Simulation summary

Crystal, Space group, System, Method, Remark, Base-10 logarithm of the solid solubility of sulfur at 100 °C in atoms per matrix atom, Base-10 logarithm of the solid solubility of sulfur at 400 °C in atoms per matrix atom, Base-10 logarithm of the solid solubility of sulfur at 800 °C in atoms per matrix atom
hexagonal Co, P63/mmc, "S_i center, FM, p(H2S) = p(H2) = 1 bar, compound formation neglected", r2SCAN on rescaled RPBE geometries, not checked against measurements; this functional tends to overestimate metals' moments, -41.7, -24.0, -15.7